First-principles data

r²SCAN run on YCuAu4Zn2 (R-3m) finished: average Bader charge of Y = 1.87 e, average Bader charge of Cu = 0.33 e, average Bader charge of Au = -0.81 e, average Bader charge of Zn = 0.52 e
r2SCAN+rVV10 run on C4H8B8N2 (C2/c) finished: average Bader charge of C = -0.50 e, average Bader charge of H = -0.58 e, average Bader charge of B = 1.14 e, average Bader charge of N = -1.22 e